First-principles data

- melt-quenched amorphous LaHfO$_x$ (La:Hf = 73:27): r²SCAN+rVV10 (remark: a learned potential made the glass; this method failed its lab check; its conductivities tend to be low) Allen-Feldman thermal conductivity (600 K) 0.812 W/(m K)
- a-Fe–Co–B–C (57 at.% Fe, 21 at.% Co, 17 at.% B and 5 at.% C): DFT-r2SCAN (remark: a learned potential made the glass; this method failed its lab check) vibrational thermal conductivity at 300 K 0.88 W/(m K)
- melt-quenched amorphous Ge–Te–S (41 at.% Ge, 33 at.% Te and 26 at.% S): DFT-r2SCAN (remark: a learned potential made the glass) static dielectric constant 17.511
- melt-quenched amorphous Ag–Si–S (20 at.% Ag, 23 at.% Si and 57 at.% S): r²SCAN+rVV10 (remark: a learned potential made the glass; this method failed its lab check; its conductivities tend to be low) Allen-Feldman thermal conductivity at 300 K 0.256 W/(m K), thermal diffusivity at 300 K 0.158 mm²/s
- amorphous Hf60La40 oxide: r²SCAN+rVV10 (remark: a learned potential made the glass; this method failed its lab check; its conductivities tend to be low) Allen-Feldman thermal conductivity (100 K) 0.401 W/(m K), Allen-Feldman thermal conductivity (150 K) 0.537 W/(m K), Allen-Feldman thermal conductivity (200 K) 0.636 W/(m K), Allen-Feldman thermal conductivity (250 K) 0.704 W/(m K), Allen-Feldman thermal conductivity (400 K) 0.809 W/(m K), Allen-Feldman thermal conductivity (500 K) 0.840 W/(m K)
- melt-quenched amorphous Ga–Ge–Se (12 at.% Ga, 24 at.% Ge and 64 at.% Se): r²SCAN+rVV10 (remark: a learned potential made the glass) harmonic heat capacity (500 K) 0.320 J/(g K), harmonic heat capacity (600 K) 0.322 J/(g K)
- melt-quenched amorphous Si–Sb–Te (13 at.% Si, 7 at.% Sb and 80 at.% Te): r²SCAN with HSE06's shift (remark: a learned potential made the glass; this method failed a lab check: Tauc gap, between like materials) calculated Tauc gap 0.725 eV
- melt-quenched amorphous As–Se (7 at.% As and 93 at.% Se): r²SCAN+rVV10 (remark: a learned potential made the glass; this method failed its lab check; its conductivities tend to be low) Allen-Feldman thermal conductivity (100 K) 0.122 W/(m K), Allen-Feldman thermal conductivity (150 K) 0.127 W/(m K), Allen-Feldman thermal conductivity (200 K) 0.130 W/(m K), Allen-Feldman thermal conductivity (250 K) 0.131 W/(m K), Allen-Feldman thermal conductivity (400 K) 0.132 W/(m K), Allen-Feldman thermal conductivity (500 K) 0.133 W/(m K)
- melt-quenched amorphous indium tin aluminum oxide (Sn/(In+Sn+Al) = 0.12, Al/(In+Sn+Al) = 0.09): DFT-r2SCAN (remark: a learned potential made the glass) static dielectric constant 15.470
- melt-quenched amorphous Ge–Se (14 at.% Ge and 86 at.% Se): r²SCAN+rVV10 (remark: a learned potential made the glass) harmonic heat capacity (100 K) 0.223 J/(g K), harmonic heat capacity (150 K) 0.265 J/(g K), harmonic heat capacity (200 K) 0.285 J/(g K), harmonic heat capacity (250 K) 0.296 J/(g K), harmonic heat capacity (300 K) 0.303 J/(g K), harmonic heat capacity (400 K) 0.310 J/(g K)
- melt-quenched amorphous Ge–Te–Se (9 at.% Ge, 80 at.% Te and 11 at.% Se): r²SCAN with HSE06's shift (remark: a learned potential made the glass; this method failed a lab check: Tauc gap, between like materials) calculated Tauc gap 0.598 eV
- amorphous Al35Ti7Te58 oxide: r²SCAN+rVV10 (remark: a learned potential made the glass; this method failed its lab check; its conductivities tend to be low) Allen-Feldman thermal conductivity (600 K) 0.668 W/(m K)
- melt-quenched amorphous Si–Sb–Se (19 at.% Si, 27 at.% Sb and 54 at.% Se): r²SCAN+rVV10 (remark: a learned potential made the glass; this method failed its lab check; its conductivities tend to be low) Allen-Feldman thermal conductivity (600 K) 0.128 W/(m K)
- melt-quenched amorphous As–S (43 at.% As and 57 at.% S): r²SCAN+rVV10 (remark: a learned potential made the glass; this method failed its lab check; its conductivities tend to be low) Allen-Feldman thermal conductivity (100 K) 0.151 W/(m K), Allen-Feldman thermal conductivity (150 K) 0.169 W/(m K), Allen-Feldman thermal conductivity (200 K) 0.178 W/(m K), Allen-Feldman thermal conductivity (250 K) 0.184 W/(m K), Allen-Feldman thermal conductivity (400 K) 0.191 W/(m K), Allen-Feldman thermal conductivity (500 K) 0.192 W/(m K)
- amorphous Si72Y18Al10 oxide: r²SCAN+rVV10 (remark: a learned potential made the glass) Cahill-Pohl minimum thermal conductivity at 300 K 1.0 W/(m K), Cahill-Pohl minimum thermal conductivity at high temperature 1.2 W/(m K), longitudinal speed of sound 5.59 km/s, transverse speed of sound 3.26 km/s
- melt-quenched amorphous SiYAlO$_x$ (Si:Y:Al = 65:27:8): r²SCAN+rVV10 (remark: a learned potential made the glass) harmonic heat capacity (100 K) 0.237 J/(g K), harmonic heat capacity (150 K) 0.363 J/(g K), harmonic heat capacity (200 K) 0.465 J/(g K), harmonic heat capacity (250 K) 0.548 J/(g K), harmonic heat capacity (300 K) 0.616 J/(g K), harmonic heat capacity (400 K) 0.716 J/(g K)